{"compound": "cubic BAs", "space_group": "F-43m", "system": "vacancy of B next to interstitial H, charge 0, C3v symmetry", "method": "HSE06 at r²SCAN's lattice", "H–As bond length at the defect (64-site supercell, single k-point) [Å]": 1.510}